First-principles data

With r2SCAN molecular dynamics, we obtain for one impact of a neutral 25 eV Ar atom on restructured form of amorphous SiO2 with F (incident along the normal, aimed at a point 0.1 Å from the highest Si atom, on a line that passes 0.89 Å from F 0.8 Å above the top and 0.10 Å from Si 0.4 Å below the top, slab at 0 K, depths below the host's highest atom, negative above it) (remark: one trajectory, not a mean; a learned potential made the glass) a depth of the projectile (at 42.8 fs) of -0.97 Å, a depth of the projectile (at 62.5 fs) of -1.14 Å, a depth of the projectile (at 80.1 fs) of -1.48 Å and a depth of the projectile (at 97.7 fs) of -1.83 Å. Calculations on one impact of a neutral 25 eV Xe atom on bare TiN(100) surface (incident along the normal, aimed at a point 0.1 Å from the highest Ti atom, on a line that passes 0.10 Å from Ti 0.2 Å below the top and 0.10 Å from N 2.2 Å below the top, slab at 0 K, depths below the host's highest atom, negative above it) with r2SCAN molecular dynamics (remark: one trajectory, not a mean) yield a depth of the projectile (at 1.3 fs) of -4.47 Å, a depth of the projectile (at 11.6 fs) of -3.85 Å, a depth of the projectile (at 22.3 fs) of -3.20 Å, a depth of the projectile (at 33 fs) of -2.55 Å, a depth of the projectile (at 44.1 fs) of -1.90 Å and a depth of the projectile (at 51.8 fs) of -1.54 Å. With r2SCAN molecular dynamics, we obtain for one impact of a neutral 15 eV Ar atom on reconstructed, unterminated β-Si3N4(0001) slab (incident along the normal, aimed at a point 0.1 Å from the highest atom, which is N, on a line that passes 0.10 Å from N at the top and 1.47 Å from Si 0.6 Å below the top, slab at 0 K, depths below the host's highest atom, negative above it) (remark: one trajectory, not a mean) a depth of the projectile (at 1.3 fs) of -3.39 Å, a depth of the projectile (at 8.9 fs) of -2.74 Å, a depth of the projectile (at 16.8 fs) of -2.09 Å, a depth of the projectile (at 25.9 fs) of -1.46 Å, a depth of the projectile (at 50.4 fs) of -0.85 Å and a depth of the projectile (at 92.4 fs) of -1.02 Å. Calculations on one impact of a neutral 25 eV Ar atom on initially bare W(110), after adding 14.2 F per nm² (incident along the normal, on a line that passes 1.68 Å from F 1.6 Å above the top and 1.37 Å from F 1.3 Å above the top, slab at 0 K, depths below the host's highest atom, negative above it) with r2SCAN molecular dynamics (remark: one trajectory, not a mean) yield a depth of the projectile (at 1.2 fs) of -4.35 Å, a depth of the projectile (at 7.1 fs) of -3.70 Å, a depth of the projectile (at 13 fs) of -3.06 Å, a depth of the projectile (at 19.1 fs) of -2.44 Å, a depth of the projectile (at 27.1 fs) of -1.76 Å and a depth of the projectile (at 38.5 fs) of -1.11 Å. Calculations on one impact of a neutral 75 eV Ar atom on clean Mo(110) (incident along the normal, aimed at a point 0.1 Å from the highest Mo atom, on a line that passes 0.10 Å from Mo at the top and 1.47 Å from Mo 2.1 Å below the top, slab at 0 K, depths below the host's highest atom, negative above it) with r2SCAN molecular dynamics (remark: one trajectory, not a mean) yield a depth of the projectile (at 0.7 fs) of -4.17 Å, a depth of the projectile (at 4.1 fs) of -3.52 Å, a depth of the projectile (at 7.5 fs) of -2.87 Å, a depth of the projectile (at 10.9 fs) of -2.22 Å, a depth of the projectile (at 14.5 fs) of -1.58 Å and a depth of the projectile (at 17.8 fs) of -1.13 Å. With r2SCAN molecular dynamics, we obtain for one impact of a neutral 25 eV Kr atom on Si(100)-2×1 fully covered by Br-Si-Si-Br dimers (incident along the normal, aimed at a point 0.1 Å from the highest Si atom, on a line that passes 0.77 Å from Br 2.1 Å above the top and 0.10 Å from Si at the top, slab at 0 K, depths below the host's highest atom, negative above it) (remark: one trajectory, not a mean) a depth of the projectile (at 59.9 fs) of -3.00 Å, a depth of the projectile (at 90.3 fs) of -2.77 Å, a depth of the projectile (at 215 fs) of -2.98 Å, a depth of the projectile (at 340.5 fs) of -3.74 Å, a depth of the projectile (at 424.5 fs) of -4.40 Å and a depth of the projectile (at 550.5 fs) of -5.82 Å. With r2SCAN molecular dynamics, we obtain for one impact of a neutral 50 eV Ar atom on adsorbate-free amorphous Al2O3 (incident along the normal, aimed at a point 0.1 Å from the highest Al atom, on a line that passes 0.10 Å from Al 0.5 Å below the top and 1.69 Å from O at the top, slab at 0 K, depths below the host's highest atom, negative above it) (remark: one trajectory, not a mean; a learned potential made the glass) a depth of the projectile (at 39.1 fs) of -0.42 Å, a depth of the projectile (at 65.2 fs) of -0.68 Å, a depth of the projectile (at 89.1 fs) of -0.99 Å, a depth of the projectile (at 113.2 fs) of -1.34 Å and a depth of the projectile (at 136.3 fs) of -1.69 Å. With r2SCAN molecular dynamics, we obtain for one impact of a neutral 50 eV Ar atom on bare Si0.5Ge0.5(100), with buckled dimers (p(2×2)) (incident along the normal, aimed at a point 0.1 Å from the highest atom, which is Ge, on a line that passes 0.09 Å from Ge at the top and 1.84 Å from Ge 1.7 Å below the top, slab at 0 K, depths below the host's highest atom, negative above it) (remark: the slab is thin for this impact; one trajectory, not a mean) a depth of the projectile (at 0.8 fs) of -3.87 Å, a depth of the projectile (at 5 fs) of -3.22 Å, a depth of the projectile (at 9.2 fs) of -2.57 Å, a depth of the projectile (at 13.5 fs) of -1.92 Å, a depth of the projectile (at 18.2 fs) of -1.29 Å and a depth of the projectile (at 19.3 fs) of -1.19 Å.